First-principles data

crystal  space group  case  functional  remark  result
Sc$_6$IrAg$_5$  C2/m  neutral antisite iridium on the silver sublattice (Ir$_\text{Ag}$) (site 2 of 3), 36-atom cell, from the pure elements  optPBE-vdW  doubtful: it includes the strain energy of another functional's geometry  ΔE$_f$ -1.76 eV
Sr$_2$Sb$_2$O$_2$S$_3$  C2/m  -  DFT-HSE06  -  heat of formation -1.58 eV per atom
TaNi$_2$Al$_3$  P4/mmm  (110) slab, 4.0 Å film  DFT-PBEsol  -  surface energy γ 1.98 J/m2
GaAlSe$_3$  Cmc2$_1$  -  HSE06+D3  -  calculated bandgap energy 2.73 eV
CeGa2  P6/mmm  -  DFT (LDA)  -  density of states within about 0.2 eV of the Fermi energy 2.715 states/eV per atom; mean Fermi velocity ⟨v$_F$⟩ 0.773 10⁵ m/s; spin polarization near the Fermi level 70.17 %; maximum site-projected spin moment 0.479 μB
YIrZn  P31m  neutral interstitial yttrium (Y$_\text{i}$), 27-atom cell, from the pure elements  DFT (LDA)  doubtful: it includes the strain energy of another functional's geometry  ΔE$_f$ 1.11 eV
Mg$_2$Pd$_4$Sn$_3$  C2/m  (001) slab, 9.1 Å film  DFT-r2SCAN  -  density of states within about 0.2 eV of the Fermi energy 0.640 states/eV per atom
Eu$_2$CN$_2$Cl$_2$  C2/m  (100) slab, 14.2 Å film  DFT-PBEsol  -  CBM depth below vacuum 1.52 eV